{"formula": "Ba3NF3", "sg": "No. 11", "xc": "r2SCAN+SOC", "remark": "The undoped crystal's own electrons and holes change the coefficient by 10 μV/K or more up to 10¹⁸ per cm³ at 900 K, and the second set's often at heavier doping and lower temperature too. Those values hang on the gap, and on giving electrons and holes the same relaxation time. r2SCAN usually makes a gap too narrow. HSE06 gives these bands a gap of 2.27 eV", "thermoelectric power of the undoped crystal at 900 K with density-of-states scattering [uV/K]": -870}
{"formula": "ordered BeGeAs0.5P1.5", "sg": "No. 5", "xc": "r2SCAN+SOC", "remark": "The undoped crystal's own electrons and holes change the coefficient by 10 μV/K or more up to 10¹⁸ per cm³ at 900 K, and the second set's often at heavier doping and lower temperature too. Those values hang on the gap, and on giving electrons and holes the same relaxation time. r2SCAN usually makes a gap too narrow. HSE06 gives these bands a gap of 1.44 eV", "thermoelectric power of the undoped crystal at 600 K with density-of-states scattering [uV/K]": -27, "thermoelectric power of the undoped crystal at 900 K with density-of-states scattering [uV/K]": -48}
{"formula": "RhBa2TeO6", "sg": "No. 166", "xc": "HSE06+SOC", "thermoelectric power of the undoped crystal at 900 K with density-of-states scattering [uV/K]": 830}
{"formula": "wurtzite CdO", "sg": "P63mc", "xc": "r2SCAN+SOC", "remark": "The undoped crystal's own electrons and holes change the coefficient by 10 μV/K or more up to 10¹⁹ per cm³ at 300 K, up to 10²⁰ at 600 K and up to 10²⁰ at 900 K, and the second set's often at heavier doping and lower temperature too. Those values, of which some even have their sign reversed, hang on the gap, and on giving electrons and holes the same relaxation time. r2SCAN usually makes a gap too narrow. HSE06 gives these bands a gap of 1.10 eV", "thermoelectric power of the undoped crystal at 300 K with density-of-states scattering [uV/K]": -201, "thermoelectric power of the undoped crystal at 600 K with density-of-states scattering [uV/K]": -96, "thermoelectric power of the undoped crystal at 900 K with density-of-states scattering [uV/K]": -69}
{"formula": "BaPdS2O8", "sg": "No. 12", "xc": "r2SCAN+SOC", "remark": "The undoped crystal's own electrons and holes change the coefficient by 10 μV/K or more up to 10¹⁸ per cm³ at 900 K, and the second set's often at heavier doping and lower temperature too. Those values hang on the gap, and on giving electrons and holes the same relaxation time. r2SCAN usually makes a gap too narrow. HSE06 gives these bands a gap of 3.32 eV; The holes are so heavy that they may hop rather than move in bands, which the calculation assumes", "thermoelectric power of the undoped crystal at 900 K with density-of-states scattering [uV/K]": -735}
{"formula": "NbO2I", "sg": "No. 62", "xc": "HSE06+SOC", "thermoelectric power of the undoped crystal at 900 K with density-of-states scattering [uV/K]": -438}
{"formula": "Sc4O4Se3", "sg": "Amm2", "xc": "HSE06+SOC", "thermoelectric power of the undoped crystal at 900 K with density-of-states scattering [uV/K]": -247}
{"formula": "trigonal terbium trihydride", "xc": "r2SCAN+SOC", "remark": "The undoped crystal's own electrons and holes change the coefficient by 10 μV/K or more up to 10¹⁹ per cm³ at 300 K, up to 10¹⁹ at 600 K and up to 10²⁰ at 900 K, and the second set's often at heavier doping and lower temperature too. Those values hang on the gap, and on giving electrons and holes the same relaxation time. r2SCAN can close a real gap. In the DFT code and without spin-orbit coupling, HSE06 gives these bands a gap of 0.27 eV", "thermoelectric power of the undoped crystal at 300 K with density-of-states scattering [uV/K]": 43, "thermoelectric power of the undoped crystal at 600 K with density-of-states scattering [uV/K]": 43, "thermoelectric power of the undoped crystal at 900 K with density-of-states scattering [uV/K]": 40}
{"formula": "zincblende boron phosphide", "xc": "r2SCAN+SOC", "thermoelectric power of the undoped crystal at 900 K with density-of-states scattering [uV/K]": 88}
{"formula": "Sr5As4", "sg": "Cmce", "xc": "HSE06+SOC", "thermoelectric power of the undoped crystal at 600 K with density-of-states scattering [uV/K]": 605, "thermoelectric power of the undoped crystal at 900 K with density-of-states scattering [uV/K]": 382}